## Bi6TeO12 in R-3
PBEsol results
remark: without LO-TO splitting
highest optical phonon frequency at Γ: 660 cm^-1

## AgZn2GaTe4 in I-42m
SevenNet-0 (machine-learned potential) results
remark: without LO-TO splitting
highest optical phonon frequency at Γ: 182 cm^-1

## YRu in P6_3/mmc
HSE06 results
remark: without LO-TO splitting
highest optical phonon frequency at Γ: 331 cm^-1

## K4Na2AsBi in P-6m2
PBEsol results
remark: without LO-TO splitting
highest optical phonon frequency at Γ: 167 cm^-1

## Co2MnAl4 in I4mm
MACE-MPA-0 (machine-learned potential) results
remark: not the ground state; doubtful: it relaxed to a cell whose proportions differ from the given one's by over 8%; without LO-TO splitting
highest optical phonon frequency at Γ: 324 cm^-1

## Mg2Pt9Ru in P4/mmm
PBEsol results
remark: without LO-TO splitting
highest optical phonon frequency at Γ: 294 cm^-1

## Mg3CdBeSeTe4 in Cm
r2SCAN results
remark: without LO-TO splitting
highest optical phonon frequency at Γ: 443 cm^-1

## BaZnAlGa2 in Imm2
PET-OMAD-S (machine-learned potential) results
remark: without LO-TO splitting
highest optical phonon frequency at Γ: 224 cm^-1